Si(100)-(2×1), with one H on each dimer atom, reaction Si-H* + EtOH → Si-OEt* + H2 (EtOH = ethanol), 1.18 nm² cell | rev-vdW-DF2//r²SCAN+rVV10 (remark: not checked against measurements) | adsorbed-product state energy with respect to the isolated reactants -0.87 eV | overall energy change of reaction from isolated reactants to isolated products -0.81 eV | desorption energy of the gaseous by-product 0.06 eV